Calculations on orthorhombic Mg3ZnS3O [Amm2, no. 38] with mBJ yield a directionally averaged hole effective mass (harmonic mean) of 0.660 m_0.